Calculated properties

formula & symmetry & system & theory & ionization potential [eV] \\
\hline
(100)-oriented FeZnF$_{4}$ surface & Cmmm & F termination above ZnFeF$_{2}$, from the bulk band edges & r2SCAN+U & 6.50 \\
(10$\bar{1}$)-oriented Sr$_{4}$Te$_{3}$S surface & P2/c & Sr termination above Sr$_{2}$Te$_{3}$S, from the bulk band edges & HSE06 hybrid DFT & 4.79 \\